When an O atom (bonded to 2 In and 1 Ga; 2.50 Å from the defect) at an O vacancy holding two H (charge +2; as one H on metal and a hydroxyl; the missing O was bonded to 2 In and 2 Ga; nearest metals Ga at 1.8 Å, In at 2.0 Å, Ga at 2.4 Å, In at 2.6 Å and In at 3.7 Å) in InGaZnO4 (amorphous, quench rate = 270 K/ps) is calculated with HSE06 on r2SCAN geometries (remark: such values missed their lab check; a learned potential made the glass), the C_Q(¹⁷O) is 5.99 MHz.